Simulation summary

PBE0-D3(BJ)//ωB97X-D3(BJ) run on gaseous Hf(GeH3)(NMe2)3, name: tris(dimethylamido)(germyl)hafnium (remark: not checked against measurements) finished: vertical ionization potential = 7.71 eV, adiabatic IP = 7.35 eV
r²SCAN-D4//ωB97X-D3(BJ) run on gaseous CoCp(C2Me2)(CO), name: (2-butyne)(carbonyl)(cyclopentadienyl)cobalt (remark: not checked against measurements; the double hybrid and the other functionals disagree) finished: vertical ionization potential = 7.01 eV, adiabatic IP = 6.59 eV, adiabatic electron affinity (rearranged anion) = 0.70 eV
CCSD(T)//ωB97X-D3(BJ) run on gaseous SnCl3(O2CH), name: trichloro(formato)tin (remark: not checked against measurements) finished: vertical ionization potential = 11.76 eV, adiabatic ionization energy (rearranged cation) = 10.71 eV, vertical electron affinity (VEA) = 0.93 eV, electron affinity (adiabatic) = 2.30 eV, vertical photodetachment energy of the anion = 3.75 eV
ωB97M-V//ωB97X-D3(BJ) run on gaseous Pt(CO)2(NCMe), name: (acetonitrile)dicarbonylplatinum (remark: not checked against measurements) finished: vertical ionization potential = 8.85 eV, adiabatic ionization energy (rearranged cation) = 7.17 eV, vertical electron affinity (VEA) = 0.11 eV, vertical electron detachment energy of the weakly bound anionic fragment complex = 1.38 eV
r²SCAN-D4//ωB97X-D3(BJ) run on gaseous Fe(CO)3(thf), name: tricarbonyl(tetrahydrofuran)iron (remark: not checked against measurements) finished: vertical ionization potential = 7.34 eV, vertical electron affinity (VEA) = 0.47 eV, electron affinity (adiabatic) = 1.15 eV, vertical photodetachment energy of the anion = 1.56 eV
ωB97M-V//ωB97X-D3(BJ) run on gaseous La(NH2)(NEtMe)2, name: amidobis(ethylmethylamido)lanthanum (remark: not checked against measurements) finished: vertical ionization potential = 7.17 eV, adiabatic IP = 6.48 eV, vertical electron affinity (VEA) = 0.05 eV, electron affinity (adiabatic) = 0.22 eV, vertical photodetachment energy of the anion = 0.36 eV
B2GP-PLYP-D3(BJ)//ωB97X-D3(BJ) run on gaseous Hf(SiCl3)(NMe2)3, name: tris(dimethylamido)(trichlorosilyl)hafnium (remark: not checked against measurements) finished: vertical ionization potential = 8.44 eV, adiabatic ionization energy (rearranged cation) = 7.37 eV, electron affinity (adiabatic) = 0.35 eV, vertical photodetachment energy of the anion = 1.10 eV
ωB97M-V//ωB97X-D3(BJ) run on gaseous AsMe2(OtBu), name: (tert-butoxy)dimethylarsine (remark: not checked against measurements) finished: vertical ionization potential = 8.50 eV, adiabatic IP = 7.95 eV
B2GP-PLYP-D3(BJ)//ωB97X-D3(BJ) run on gaseous SbH(iPr)2, name: hydridodiisopropylantimony (remark: not checked against measurements) finished: vertical ionization potential = 8.20 eV, adiabatic IP = 7.72 eV
B2GP-PLYP-D3(BJ)//ωB97X-D3(BJ) run on gaseous SiCl3(hmds), name: (bis(trimethylsilyl)amino)trichlorosilane (remark: not checked against measurements) finished: vertical ionization potential = 9.40 eV, adiabatic IP = 8.81 eV, electron affinity (adiabatic) = 0.35 eV, vertical photodetachment energy of the anion = 2.62 eV
B2GP-PLYP-D3(BJ)//ωB97X-D3(BJ) run on gaseous Fe(C6H6)(C4H6), name: (benzene)(butadiene)iron (remark: not checked against measurements; the double hybrid and the other functionals disagree; spin-contaminated) finished: vertical ionization potential = 7.58 eV, adiabatic IP = 7.35 eV
PBE0-D3(BJ)//ωB97X-D3(BJ) run on gaseous Fe(CO)4(PF3), name: tetracarbonyl(trifluorophosphine)iron (remark: not checked against measurements; the double hybrid and the other functionals disagree) finished: vertical ionization potential = 8.52 eV, adiabatic IP = 7.68 eV
CCSD(T)//ωB97X-D3(BJ) run on gaseous ZnMe(tBu), name: (tert-butyl)(methyl)zinc finished: vertical ionization potential = 8.43 eV
PBE0-D3(BJ)//ωB97X-D3(BJ) run on gaseous Mo(CO)5(py), name: pentacarbonyl(pyridine)molybdenum (remark: not checked against measurements) finished: vertical ionization potential = 7.49 eV, adiabatic IP = 7.26 eV, vertical electron affinity (VEA) = 0.58 eV, electron affinity (adiabatic) = 0.83 eV, vertical photodetachment energy of the anion = 0.93 eV
CCSD(T)//ωB97X-D3(BJ) run on gaseous SbH2(NHtBu), name: (tert-butylamido)dihydridoantimony (remark: not checked against measurements) finished: vertical ionization potential = 8.59 eV
CCSD(T)//ωB97X-D3(BJ) run on gaseous Si(CH2tBu)Cl3, name: trichloro(neopentyl)silane (remark: not checked against measurements) finished: vertical ionization potential = 10.81 eV, adiabatic IP = 9.92 eV, vertical photodetachment energy of the anion = 2.46 eV